Computed values

first-formed intermediate in the aqueous reaction of OH⁻ with the SiGe model cluster SiH2(OH)-GeH3 that breaks the silicon–germanium bond, 3 further explicit waters, etchant at 1 mol/L, associative path; at this point: adduct | B3LYP-D4/C-PCM | distance between the central Si and the leaving Ge: 2.574 Å
dissociation of Al(N(CH3)2)2Cl* into Al(N(CH3)2)2* and Cl* on Al/Sc-terminated Al3Sc(111) | harmonic transition-state theory on r²SCAN+rVV10//rev-vdW-DF2 (remark: the same calculation in rev-vdW-DF2 missed its lab check on barriers) | log10 of the rate constant of the forward reaction in s⁻¹ at 200 °C: 8.3 | log10 of the rate constant of the forward reaction in s⁻¹ at 300 °C: 9.3 | log10 of the rate constant of the forward reaction in s⁻¹ at 400 °C: 10.0 | base-10 logarithm of the per-site reverse rate constant in s⁻¹ at 300 °C and unit coverages: 8.3 | log10 of the fraction of gas-phase collisions with the surface that lead to reaction at 300 °C: 0.0
amorphous WO3 with 4.1 OH/nm² (model of the native oxide on W), reaction O-H* + HfCpCl3 → O-Hf(C5H5)Cl2* + HCl (HfCpCl3 = trichloro(cyclopentadienyl)hafnium), cell footprint 1.46 nm², gas pressure set to 10 Pa | transition-state theory on optB88-vdW//r²SCAN+rVV10 (remark: r2SCAN+rVV10 missed its lab check on sticking probabilities; a lower path may exist; one patch of a glass that a learned potential made) | Arrhenius activation energy at 250 °C, relative to the adsorbed state: 0.55 eV | log10 of the rate constant from the adsorbed state in s⁻¹ at 250 °C: 6.2 | log kb (base 10, backward reaction, s⁻¹) at 250 °C: 11.0 | decadic logarithm of the reaction probability per incident molecule at 250 °C: -0.7
the gas-phase reaction PtI2 → PtI + I | a collision-limit estimate on CCSD(T)//PBE0-D3(BJ) with Lindemann falloff (remark: not checked against measurements; a large T1 diagnostic; the program warned about an electronic state; spin-orbit coupling is treated only roughly) | decadic logarithm of the maximum rate coefficient in s⁻¹ at 300 °C in 100 Pa of N2: -9.3